With MACE-MPA-0 (machine-learned potential), we obtain for Ca substituting for K in CsKO2 (space group C2/c) (1 in 8) a substitution energy of -1.8 eV.